First-principles data

r2SCAN + dilute-defect thermodynamics run on NbSi2 [P6222, hexagonal], 0.2 atomic percent excess niobium (remark: this method missed its lab check on diffusion in compounds) finished: effective activation energy at 300 °C of diffusion by the Si vacancy, formation plus migration (in the basal plane) = 1.79 eV, effective activation energy at 300 °C of diffusion by the Si interstitial, formation plus migration (in the basal plane) = 4.84 eV
r2SCAN+rVV10 run on free-standing (010) slab of monoclinic (P21/c) ZrO2 with 5 cation layers, unpassivated (remark: not checked against measurements; it may have no barrier to the lower form; only metastable) finished: mean cation Bader charge in cation layer 1 (counted from the face with the higher vacuum level) = 2.62 e, mean cation Bader charge in cation layer 2 (counted from the face with the higher vacuum level) = 2.66 e, mean cation Bader charge in cation layer 3 (counted from the face with the higher vacuum level) = 2.67 e, mean cation Bader charge in cation layer 4 (counted from the face with the higher vacuum level) = 2.67 e, mean cation Bader charge in cation layer 5 (counted from the face with the higher vacuum level) = 2.58 e
RPBE//rev-vdW-DF2 run on surface reaction IrCl(CO)3(ads) + Zn(C2H5)(ads) → Zn(C2H5)Cl(ads) + Ir(CO)3(ads) on Ir(111) (remark: this method puts whole depositions too far uphill; a bond is so stretched that an adsorbate may be little more than its pieces) finished: reaction energy (each species adsorbed separately) = -0.21 eV
transition-state theory on ωB97M-V//r2SCAN+rVV10 run on OH-terminated amorphous Al2O3 (7.2 OH nm⁻²), reaction O-H* + AlMe2(OiPr) → O-AlMe2* + iPrOH (AlMe2(OiPr) = isopropoxodimethylaluminium) at a full inhibitor layer of acetic acid (bound by AcOH + OH* → C2H3O2* + H2O; 5.4 per nm²), less one molecule per cell,, 1.11 nm² periodic slab, gas held at 10 Pa (remark: not checked against measurements; one patch of a glass that a learned potential made; the reference layer relaxed to a lower form; the slab has a lower form; with estimated vibrations) finished: log10 of the net rate per site in s⁻¹, ignoring competing reactions (150 °C) = -7.0, log10 of the net rate per site in s⁻¹, ignoring competing reactions (250 °C) = -4.1, log10 of the net rate per site in s⁻¹, ignoring competing reactions (350 °C) = -4.1